DFT results

Within DFT-r2SCAN, MoMg2O4 (Fd-3m) is found to have a volume of 11.1 Å³ per atom.